{"formula": "jarandolite CaB3O4(OH)3", "case": "(011) surface", "xc": "r2SCAN", "surface energy per unit area [J/m2]": 0.70}
{"formula": "Ni3Hg2S2", "sg": "R-3m, no. 166", "xc": "r2SCAN", "mass per unit volume [g/cm^3]": 9.17, "cohesive energy Ec [eV/atom]": 3.26, "Fermi-level density of states [per eV per atom]": 0.431}
{"formula": "monazite-type yttrium phosphate", "xc": "the RPA on two polymorphs", "random phase approximation correction to the energy above the starting structure [meV atom⁻¹]": 0.0, "ΔE_RPA relative to the initial structure [meV atom⁻¹]": 0.0}
{"formula": "TaSi", "sg": "Cmme, no. 67", "xc": "r2SCAN", "formation enthalpy [eV/atom]": -0.22}